formula & symmetry & system & theory & remark & result \\
\hline
monoclinic Al$_{2}$W$_{2}$O$_{7}$ & C2/m & at 10 GPa & r²SCAN & - & lattice constant a 6.543 Å; lattice constant b 6.936 Å; lattice constant c 5.079 Å; density 7.846 g/cm³; mean distance to the nearest neighbour 1.799 Å; shortest distance from Al to its first shell of neighbours 1.744 Å \\
orthorhombic TiV$_{4}$Mo & Cmmm & - & r²SCAN & - & density of states within about 0.2 eV of the Fermi level 1.198 states/eV per atom; shear modulus (Hill average) 55.19 GPa; Young's modulus (Hill average) 150.6 GPa; Poisson's ratio (Hill average) 0.365; longitudinal speed of sound in a polycrystal 6.181 km/s; transverse speed of sound in a polycrystal 2.853 km/s \\
tetragonal Sc$_{2}$FeGaC & P4/mmm & - & HSE06 & - & lowest optical phonon at the zone centre (negative if imaginary) 57.46 cm⁻¹ \\
Fe2Pt & P-3m1 & at 10 GPa & GGA-PBEsol & - & lattice constant a 4.116 Å; lattice constant c 5.058 Å; density 13.73 g/cm³; mean distance to the nearest neighbour 2.483 Å; shortest distance from Fe to its first shell of neighbours 2.474 Å; longest distance from Fe to its first shell of neighbours 2.967 Å \\
monoclinic KRbCd$_{2}$Ir$_{2}$Cl$_{12}$ & C2 & +2% uniaxial strain along [100] & HSE06 & - & calculated smallest direct gap 3.837 eV \\
rhombohedral Nb$_{3}$CrC$_{3}$ & R3m & -0.75% biaxial strain in the (0001) plane & r²SCAN & - & strain normal to the (0001) plane 0.541 % \\
cubic WGaF$_{6}$ & F$\bar{4}$3m & - & PBEsol+SOC & - & formation energy -2.24 eV per atom \\
triclinic In$_{2}$AlGaS$_{4}$ & P1 & - & SCAN0 & - & calculated band gap 1.83 eV \\
GaAl3P2Sb2 & Amm2 & - & GGA-PBEsol & - & hole mass (harmonic mean over directions) 0.204 m_e; shear modulus (Hill average) 36.50 GPa; Young's modulus (Hill average) 92.61 GPa; Poisson's ratio (Hill average) 0.269; Vickers hardness (empirical estimate) 5.511 GPa \\
rhombohedral In$_{4}$AlPSb$_{4}$ & R3m & - & HISS & doubtful & calculated band gap 0.27 eV \\
ZrRu3N4 & Cmmm & - & revTPSS & - & density of states within about 0.2 eV of the Fermi level 0.853 states/eV per atom \\
AlB2-type CrB$_{2}$ & - & +3% biaxial strain in the (0001) plane, other dimensions held & GGA-PBEsol & - & lowest optical phonon at the zone centre (negative if imaginary) 384.6 cm⁻¹ \\
orthorhombic Ga$_{3}$AlNSb$_{3}$ & Pmm2 & - & r²SCAN & - & density of states within about 0.2 eV of the Fermi level 0.118 states/eV per atom \\
Sc4InSnC2 & P-6m2 & - & WC & doubtful: it includes the strain energy of another functional's geometry & formation energy -0.69 eV per atom \\
monoclinic MgZnSSe & Pm & +1.6% biaxial strain in the (001) plane & GGA-PBEsol & - & energy relative to the unstrained cell 3.677 meV/atom; mean in-plane stress, positive in tension 1.708 GPa \\
trigonal Cd$_{3}$HgSeTe$_{3}$ & P3m1 & - & r2SCAN0 & - & calculated smallest direct gap 1.654 eV \\